DFT results

Q: What does HSE06 give for Sr on Zr's site in monoclinic ZrO2 (space group P21/c) (charge -1, spin 1/2, about C1 symmetry, nucleus: Zr with 7 O at 2.05 to 2.26 Å, 6.83 Å from the atom with the most spin) (remark: this charge is never the stable one; the isotropic part lacks core polarization)?
A: The ⁹¹Zr dipolar hyperfine term T (A∥ = a_iso + 2T) is -0.24 MHz.